First-principles data

Crystal & Symmetry & System & Theory & Result \\
\hline
Al1 Co1 Ni1 Ti1 & F$\bar{4}$3m & Au$_\text{Co}$ defect, 1 of 8 replaced & PBEsol & average DOS within approximately ±0.4 eV of the Fermi level 0.850 states/eV per atom \\
Sr2MgAg3Bi4 & P-4m2 & neutral Mg interstitial, 30-atom cell & r²SCAN & average DOS within approximately ±0.4 eV of the Fermi level 0.281 states/eV per atom \\
Ga2 Ge1 Mn1 Sr1 & P2/m & Si$_\text{Ga}$ defect, 1 of 12 replaced & LDA & average DOS within approximately ±0.4 eV of the Fermi level 0.573 states/eV per atom; DOS spin polarization near E$_{F}$ 16.55 %; M$_{tot}$ per cell 2.786 Bohr magnetons; highest spin moment of any atom 1.453 Bohr magnetons \\
F4 Ir1 O2 Rb2 & C2/m & N$_\text{O}$ defect, 1 of 8 replaced & PBEsol & average DOS within approximately ±0.4 eV of the Fermi level 0.280 states/eV per atom; DOS spin polarization near E$_{F}$ 62.60 %; M$_{tot}$ per cell 3 Bohr magnetons; highest spin moment of any atom 0.337 Bohr magnetons \\
BaLa2Se3 & P-3m1 & Cl substituting for Se (next to 3 Ba and 3 La), 1 in 12 & PBEsol & average DOS within approximately ±0.4 eV of the Fermi level 0.511 states/eV per atom \\
Ag1 Mg1 Y2 & Fm$\bar{3}$m & Cu$_\text{Ag}$ defect, 1 of 8 replaced & r²SCAN & average DOS within approximately ±0.4 eV of the Fermi level 0.886 states/eV per atom \\
O1 Pt1 Ti3 & I4/mcm & V$_\text{O}$ (q = 0) defect, simulation box of 40 atoms & r²SCAN & average DOS within approximately ±0.4 eV of the Fermi level 0.922 states/eV per atom \\
Hf1 Mo4 Sc1 & F$\bar{4}$3m & W$_\text{Mo}$ defect, 1 of 16 replaced & BLYP & average DOS within approximately ±0.4 eV of the Fermi level 0.836 states/eV per atom \\
Ag4 Ba2 Bi3 Sb1 & C222 & Mn$_\text{Bi}$ defect (5-fold site), 1 of 9 replaced & LDA & average DOS within approximately ±0.4 eV of the Fermi level 0.354 states/eV per atom; DOS spin polarization near E$_{F}$ -10.72 %; M$_{tot}$ per cell 4.695 Bohr magnetons; highest spin moment of any atom 4.301 Bohr magnetons \\
Hf2Pd3In & P-3m1 & Cd substituting for In, 1 in 6 & SG4 & average DOS within approximately ±0.4 eV of the Fermi level 0.631 states/eV per atom \\
TiCo6P4 & P-6m2 & Cl substituting for P (6-fold site), 1 in 12 & vdW-DF2 & average DOS within approximately ±0.4 eV of the Fermi level 0.878 states/eV per atom \\
Ag1 Si1 Sr1 & I$\bar{4}$m2 & Zn$_\text{Ag}$ defect, 1 of 10 replaced & HSE06 & average DOS within approximately ±0.4 eV of the Fermi level 0.441 states/eV per atom \\
Au1 Cu2 Pd6 Sn3 & Pmmm & - & mBEEF & average DOS within approximately ±0.4 eV of the Fermi level 0.405 states/eV per atom \\
Au1 In1 & P2$_{1}$/m & - & SCAN+rVV10 & average DOS within approximately ±0.4 eV of the Fermi level 0.283 states/eV per atom \\
Ag1 Hf2 Ta1 & Ama2 & - & BEEF-vdW & average DOS within approximately ±0.4 eV of the Fermi level 0.807 states/eV per atom \\
La1 Mn1 N1 Si1 & P4/nmm & - & HSE06 & average DOS within approximately ±0.4 eV of the Fermi level 0.369 states/eV per atom; DOS spin polarization near E$_{F}$ -19.70 %; highest spin moment of any atom 3.475 Bohr magnetons \\
Au2 Nb3 & I4/mmm & Co$_\text{Au}$ defect, x_Co = 25% & HSE06 & average DOS within approximately ±0.4 eV of the Fermi level 0.597 states/eV per atom \\
Ta2W2S3Se5 & P3m1 & - & HSE06 & average DOS within approximately ±0.4 eV of the Fermi level 0.282 states/eV per atom \\
Au5 In6 Sb4 & P1 & - & PBEsol & average DOS within approximately ±0.4 eV of the Fermi level 0.380 states/eV per atom \\
YRuGa5 & P4/mmm & - & LDA & average DOS within approximately ±0.4 eV of the Fermi level 0.325 states/eV per atom \\
Mo2 Se8 V1 W1 & Pmm2 & v$_\text{Se}$ (q = 0) defect (next to 2 Mo and 1 V), simulation box of 24 atoms & PBEsol & average DOS within approximately ±0.4 eV of the Fermi level 0.368 states/eV per atom; M$_{tot}$ per cell 0.000 Bohr magnetons; highest spin moment of any atom 0.000 Bohr magnetons \\
Ba1 P2 Rh2 & I4/mmm & V$_\text{Ba}$ (q = 0) defect, simulation box of 25 atoms & SCAN & average DOS within approximately ±0.4 eV of the Fermi level 0.583 states/eV per atom \\
Sn3 Te1 & P4/mmm & Sb$_\text{Sn}$ defect (next to 4 Sn and 2 Te), 1 of 24 replaced & AM05 & average DOS within approximately ±0.4 eV of the Fermi level 0.459 states/eV per atom \\
Ga2 N1 Ta4 & Pbam & - & HISS & average DOS within approximately ±0.4 eV of the Fermi level 0.272 states/eV per atom \\